r2SCAN ΔSCF run on monoclinic hafnium(IV) oxide (space group P21/c), nearest-neighbor S_O–Ta_Hf pair, charge +1, on the O site with 3 Hf at 2.04 to 2.14 Å, atom: S with 1 Ta at 2.32 Å, 4 Hf at 2.40 to 3.21 Å and 8 O at 2.64 to 2.99 Å, part of the defect (remark: such values missed their lab check, which had only other elements) finished: core-level S 2p binding-energy shift (relative to S on O's site at charge 0) = 0.48 eV, initial-state part of the S 2p shift (relative to S on O's site at charge 0) = 0.56 eV, final-state (screening) part of the S 2p shift (relative to S on O's site at charge 0) = -0.08 eV